B1 Ba1 Ca1 F1 O3 (Cm) / r²SCAN / NN B–O separation 1.38 Å / NN Ca–F separation 2.20 Å / NN Ba–O separation 2.68 Å / NN Ba–F separation 2.72 Å
TeO2 (C2) / r²SCAN / NN Te–O separation 1.85 Å